Calculated properties

With r2SCAN meta-GGA, we obtain for Mg6Sc2N (space group P-31m, No. 162) a modulus of rigidity of 30 GPa and a modulus of elasticity in tension of 77 GPa.

Calculations on Cd3Si6As8 (space group P4_332, No. 212) with r2SCAN+rVV10 yield a modulus of rigidity of 27 GPa and a modulus of elasticity in tension of 70 GPa.

With r2SCAN+rVV10, we obtain for Te4Se (space group P3_121, No. 152) a modulus of rigidity of 15 GPa and a modulus of elasticity in tension of 37 GPa.

Calculations on PdLi2H3 (space group C2/m, No. 12) with r2SCAN meta-GGA yield a modulus of rigidity of 36 GPa and a modulus of elasticity in tension of 89 GPa.

With r2SCAN+rVV10, we obtain for W4Se5S3 (space group R3m) a modulus of rigidity of 38 GPa and a modulus of elasticity in tension of 93 GPa.

With r2SCAN+rVV10, we obtain for Al6(C3H8N6)F20·2H2O (space group P1, No. 1) a modulus of rigidity of 32 GPa and a modulus of elasticity in tension of 74 GPa.

Calculations on Ti2Ba2KH3O4 (space group I4/mmm, No. 139) with r2SCAN meta-GGA yield a modulus of rigidity of 39 GPa and a modulus of elasticity in tension of 97 GPa.

Calculations on Ga4OSe4 (space group P2/m) with r2SCAN meta-GGA yield a modulus of rigidity of 12 GPa and a modulus of elasticity in tension of 30 GPa.